formula & space group & system & method & remark & result \\
\hline
nickel monoselenide & P4_2/mnm & - & r2SCAN meta-GGA & - & DOS within ~0.2 eV of E_F 0.734 states/eV per atom \\
Y2NO & R-3m & - & r2SCAN meta-GGA & - & DOS within ~0.2 eV of E_F 0.243 states/eV per atom; average Fermi velocity 7.928 10⁵ m/s \\
Au6 Ba2 Pd1 Si1 & R-3m & - & HSE06 hybrid DFT & - & DOS within ~0.2 eV of E_F 0.353 states/eV per atom \\
YAl & Pm-3m & (110) surface, 12.6 Å film & r2SCAN meta-GGA & - & DOS within ~0.2 eV of E_F 0.477 states/eV per atom \\
Ag3 Ti2 & P4/nmm & (110) facet, 7.1-Å-thick slab & DFT (PBEsol) & - & DOS within ~0.2 eV of E_F 0.934 states/eV per atom; spin polarization P close to the Fermi level 21.65 %; largest on-site spin moment 0.731 μ_B \\
Cd2 Pr1 & - & (10-10) film, thickness t ≈ 9 Å & DFT-LDA & - & DOS within ~0.2 eV of E_F 3.853 states/eV per atom; spin polarization P close to the Fermi level 72.97 %; largest on-site spin moment 2.393 μ_B \\
Ge2 Sn1 Te4 & C2/m & (110) facet, 11.6-Å-thick slab & MS1 & - & DOS within ~0.2 eV of E_F 0.201 states/eV per atom \\
Cu1 Fe2 S3 & Pnma & (010) facet, 14.4-Å-thick slab & DFT-LDA & - & DOS within ~0.2 eV of E_F 0.714 states/eV per atom \\
Pt6 Rh2 Ru1 & C2/m & (100) facet, 8.2-Å-thick slab & DFT (PBEsol) & - & DOS within ~0.2 eV of E_F 1.893 states/eV per atom \\
Ru2PtAl3 & P4/mmm & (101) surface, 5.7 Å film & r2SCAN+SOC & doubtful & DOS within ~0.2 eV of E_F 0.607 states/eV per atom \\
Co1 Ni2 Si5 V1 & Imm2 & - & HSE06 hybrid DFT & doubtful: the average over energy may be far from the value at the Fermi level itself, and can even change the other way & DOS within ~0.2 eV of E_F 0.172 states/eV per atom \\
Nb2Cu & P4/nmm & - & DFT (PBEsol) & - & DOS within ~0.2 eV of E_F 0.766 states/eV per atom \\